Simulation summary

TlCa6Cl13 in R-3, temperature: 300 by Boltzmann equation in PET-MAD, on a structure that the potential relaxed and DFT didn't => κC/(κP + κC) at room temperature (phonon BTE, ML potential) 43 %, relative weight of the four-phonon channel in the scattering of phonons that carry heat, from MLIP-based Boltzmann transport at room temperature 15 %, Λ at κ_cum/κL = 0.5 (MLP-based phonon BTE, 300 K) 5.7 nm